Task: estimate the r2SCAN+rVV10 result for the band of the antisymmetric Si-H stretch of SiH2 bonded to Ge and Si (one mode per cell) at the reacting site after the step Si2H6(g) → Si2H5* + H* (at the two atoms of one dimer (bare Si and bare Ge)) on otherwise H-passivated Si(001)-(2×1) surface (2.4 nm² cell) (remark: not checked against measurements; this method's intensities are noisy on Si and Ge, and weak ones by twofold or more; the product may have lower forms).
Answer: IR intensity per cell with the field normal to the surface 11 km/mol

Q: What does HSE06 give for Ti at an interstitial site (Ti_i) in β-Si3N4 (in its lowest form at each charge) (remark: the supercell may bias an open shell's anisotropy; not checked against measurements)?
A: The change in charged-state formation energy at EF = VBM, q = +2, hydrostatic ΔV/V = -1.5% is 66 meV, the change in charged-state formation energy at EF = VBM, q = +2, hydrostatic ΔV/V = +1.5% is -63 meV, the ΔE_form (-2% biaxial strain, (001) plane, q = +2, EF at VBM) is 238 meV, the ΔE_form (+2% biaxial strain, (001) plane, q = +2, EF at VBM) is -187 meV, the ΔE^f (q = +2, EF = Ev, σ ∥ [100], ε = -1%) is 44 meV and the ΔE^f (q = +2, EF = Ev, σ ∥ [100], ε = +1%) is -19 meV.

Task: estimate the r2SCAN-D4//ωB97X-D3(BJ) result for gaseous Mg(NMe2) (name: (dimethylamido)magnesium) (remark: not checked against measurements; a ground state's spin is unsure).
Answer: adiabatic ionization energy (AIE) 6.73 eV

Task: estimate the r2SCAN with HSE06 band edges result for B on O's site in rhombohedral YOF (space group R-3m) (remark: the host's gap may be too narrow).
Answer: trap level Et − Ev (+1/+3) 4.12 eV, trap depth Ec − Et (+1/+3) 2.52 eV, trap level Et − Ev (−1/+1) 4.51 eV, trap depth Ec − Et (−1/+1) 2.13 eV, trap level Et − Ev (−2/−1) 5.03 eV and trap depth Ec − Et (−2/−1) 1.61 eV